According to HSE06 hybrid DFT, interstitial Mo in diamond cubic Si (Fd-3m) (charge +1, spin 1/2, about C3v symmetry, nucleus: Si with 4 Si at 2.35 to 2.46 Å and 1 Mo at 2.72 Å, 2.72 Å from the atom with the most spin, mean of 3 alike) (remark: sensitive to the k-mesh) has a net spin on the atom (in its Voronoi cell) of 0.067 electrons, a net s spin on the atom (in its PAW sphere) of 0.002 electrons, a net p spin on the atom (in its PAW sphere) of 0.029 electrons and a net d spin on the atom (in its PAW sphere) of -0.001 electrons.